delafossite CrAgO2 | r2SCAN+U | formation energy per atom -1.65 eV per atom
InAu14Pt (#38) | r²SCAN | mean net atomic charge of Pt from Bader analysis -0.29 e | mean net atomic charge of Au from Bader analysis -0.05 e | mean net atomic charge of In from Bader analysis 0.99 e